* WNbP₂Br₂ (P6̄m2): rev-vdW-DF2 density of states N(E) averaged over approximately E_F ± 0.2 eV 0.723 states/eV per atom